{"formula": "Be2Ge2As3P", "sg": "C2", "case": "self-trapped electron", "xc": "DFT-r2SCAN", "remark": "no self-trapped carrier was found", "self-trapping energy [eV]": 0.00}
{"formula": "BiAsO4", "sg": "P2_1/c", "case": "small electron polaron", "xc": "DFT-r2SCAN", "self-trapping energy [eV]": 0.97, "level position below the CBM [eV]": 3.29, "lattice deformation energy [eV]": 2.32, "barrier height for site-to-site hopping [eV]": 0.97}
{"formula": "AlIn2N3", "sg": "Cmc2_1", "case": "small electron polaron", "xc": "DFT-r2SCAN", "remark": "no self-trapped carrier was found", "self-trapping energy [eV]": 0.00}
{"formula": "La2SiO5", "sg": "C2/c", "case": "self-localized hole", "xc": "DFT-r2SCAN", "self-trapping energy [eV]": 0.63, "level position above the VBM [eV]": 1.90, "lattice deformation energy [eV]": 1.27, "barrier height for site-to-site hopping [eV]": 0.30}
{"formula": "PbB4O7", "sg": "Pmn2_1", "case": "small electron polaron", "xc": "DFT-r2SCAN", "remark": "no self-trapped carrier was found", "self-trapping energy [eV]": 0.00}
{"formula": "MgHgSn2P4", "sg": "I-4", "case": "self-trapped electron", "xc": "r²SCAN+rVV10", "remark": "no self-trapped carrier was found", "self-trapping energy [eV]": 0.00}
{"formula": "Ru2HfSi", "sg": "Fm-3m", "case": "self-trapped electron", "xc": "DFT-r2SCAN", "remark": "no self-trapped carrier was found", "self-trapping energy [eV]": 0.00}
{"formula": "orthorhombic Sr2Si", "case": "self-localized hole", "xc": "DFT-r2SCAN", "remark": "no self-trapped carrier was found", "self-trapping energy [eV]": 0.00}
{"formula": "Al4GeO8", "sg": "C2/m", "case": "small electron polaron", "xc": "DFT-r2SCAN", "self-trapping energy [eV]": 0.29, "level position below the CBM [eV]": 2.05, "lattice deformation energy [eV]": 1.76, "barrier height for site-to-site hopping [eV]": 0.29}
{"formula": "CdP2", "sg": "I4122", "case": "self-trapped electron", "xc": "DFT-r2SCAN", "remark": "no self-trapped carrier was found", "self-trapping energy [eV]": 0.00}
{"formula": "Zn2Rb2AsP", "sg": "P-6m2", "case": "self-localized hole", "xc": "r²SCAN+rVV10", "remark": "no self-trapped carrier was found", "self-trapping energy [eV]": 0.00}
{"formula": "Zn2CdMgSe4", "sg": "I-42m", "case": "self-localized hole", "xc": "r²SCAN+rVV10", "remark": "no self-trapped carrier was found", "self-trapping energy [eV]": 0.00}
{"formula": "wurtzite-stannite ZnAg2SiS4", "case": "small electron polaron", "xc": "DFT-r2SCAN", "remark": "no self-trapped carrier was found", "self-trapping energy [eV]": 0.00}
{"formula": "AgAlTe2", "sg": "I-42d", "case": "self-trapped electron", "xc": "r²SCAN+rVV10", "remark": "no self-trapped carrier was found", "self-trapping energy [eV]": 0.00}
{"formula": "TlLaGeSe4", "sg": "Pbca", "case": "self-trapped electron", "xc": "r²SCAN+rVV10", "remark": "no self-trapped carrier was found", "self-trapping energy [eV]": 0.00}
{"formula": "La2Si2O7", "sg": "P1", "case": "self-trapped hole", "xc": "DFT-r2SCAN", "self-trapping energy [eV]": 1.00, "level position above the VBM [eV]": 2.34, "lattice deformation energy [eV]": 1.34}
{"formula": "BaThBr6", "sg": "Pmma", "case": "self-trapped hole", "xc": "r²SCAN+rVV10", "self-trapping energy [eV]": 0.44, "level position above the VBM [eV]": 1.57, "lattice deformation energy [eV]": 1.13, "barrier height for site-to-site hopping [eV]": 0.14}
{"formula": "AuCa2Sb", "sg": "Fm-3m", "case": "self-localized hole", "xc": "r²SCAN+rVV10", "remark": "no self-trapped carrier was found", "self-trapping energy [eV]": 0.00}
{"formula": "TaNdSr2O6", "sg": "P2_1/c", "case": "small electron polaron", "xc": "DFT-r2SCAN", "self-trapping energy [eV]": 0.13, "level position below the CBM [eV]": 0.87, "lattice deformation energy [eV]": 0.74}
{"formula": "Y6TeO12", "sg": "R-3", "case": "small electron polaron", "xc": "DFT-r2SCAN", "self-trapping energy [eV]": 1.07, "level position below the CBM [eV]": 2.52, "lattice deformation energy [eV]": 1.45}
{"formula": "B1 PbSe", "case": "self-localized hole", "xc": "r²SCAN+rVV10", "remark": "no self-trapped carrier was found", "self-trapping energy [eV]": 0.00}
{"formula": "α-SrSiO3", "sg": "C2/c", "case": "self-trapped hole", "xc": "DFT-r2SCAN", "self-trapping energy [eV]": 0.90, "level position above the VBM [eV]": 2.38, "lattice deformation energy [eV]": 1.48, "barrier height for site-to-site hopping [eV]": 0.43}
{"formula": "Ga4GeSb2Te", "sg": "I-42m", "case": "self-localized hole", "xc": "r²SCAN+rVV10", "remark": "no self-trapped carrier was found", "self-trapping energy [eV]": 0.00}
{"formula": "GeSi2As3", "sg": "C2/m", "case": "self-localized hole", "xc": "r²SCAN+rVV10", "remark": "no self-trapped carrier was found", "self-trapping energy [eV]": 0.00}
{"formula": "MgSrGe", "sg": "Pnma", "case": "small electron polaron", "xc": "DFT-r2SCAN", "remark": "no self-trapped carrier was found", "self-trapping energy [eV]": 0.00}
{"formula": "Sc2SeS2", "sg": "Immm", "case": "self-trapped hole", "xc": "DFT-r2SCAN", "remark": "no self-trapped carrier was found", "self-trapping energy [eV]": 0.00}
{"formula": "AlZn2CuSe4", "sg": "I-42m", "case": "self-localized hole", "xc": "DFT-r2SCAN", "remark": "no self-trapped carrier was found", "self-trapping energy [eV]": 0.00}
{"formula": "α-Mo3Bi2O12", "case": "small electron polaron", "xc": "DFT-r2SCAN", "self-trapping energy [eV]": 0.56, "level position below the CBM [eV]": 1.49, "lattice deformation energy [eV]": 0.93}
{"formula": "SrCuSbOSe2", "sg": "P21/m", "case": "self-trapped hole", "xc": "DFT-r2SCAN", "remark": "no self-trapped carrier was found", "self-trapping energy [eV]": 0.00}
{"formula": "CdCu2GeTe2S2", "sg": "C2", "case": "small electron polaron", "xc": "DFT-r2SCAN", "remark": "no self-trapped carrier was found", "self-trapping energy [eV]": 0.00}
{"formula": "TiGeO4", "sg": "P21/c", "case": "self-trapped hole", "xc": "DFT-r2SCAN", "self-trapping energy [eV]": 0.10, "level position above the VBM [eV]": 0.72, "lattice deformation energy [eV]": 0.62}
{"formula": "1T-PtS2", "case": "small electron polaron", "xc": "r²SCAN+rVV10", "remark": "no self-trapped carrier was found", "self-trapping energy [eV]": 0.00}